First-principles data

Task: estimate the GGA-PBE result for a nanosheet of BiSbTe$_3$.
Answer: theoretical smallest direct gap 1.093 eV

Task: estimate the GGA-PBE result for GaAlN$_2$ (#156) (biaxially strained by -1.2% in the (0001) plane).
Answer: relative change in the (0001) interplanar spacing 0.570 %

Q: What does GGA-PBE give for ordered In0.25Ga0.25Al0.5N (P-4m2)?
A: The reciprocal of the direction-averaged inverse hole effective mass is 0.442 m0.

Q: What does mBJ give for Na$_3$MnCPO$_7$ (#11) (+1.6% [010] uniaxial strain)?
A: The net spin moment is 0.4 μB per atom.